hexagonal Mg$_{3}$Ir$_{2}$RhIn$_{3}$ (P$\bar{6}$2m) was studied in LDA (remark: doubtful: it includes the strain energy of another functional's geometry), where its ΔE$_{f}$ equals -0.33 eV/atom.

An atomically thin sheet of monoclinic AsP$_{3}$ (Pm) (1 layer) was studied in HSE06+D3(BJ) (remark: doubtful), where its ionization potential equals 6.32 eV.

Within HSE12, the (0001) surface of Pt2Ga2Al (P-3m1) (10.3 Å film) is found to have a workfunction of 4.33 eV.

An Au-on-Pt substitution in tetragonal Zr$_{4}$PtCu (P4/mmm) (1 in 4) was studied in rVV10, where its DOS near E$_{F}$ (about ±0.4 eV) equals 0.739 states/eV per atom.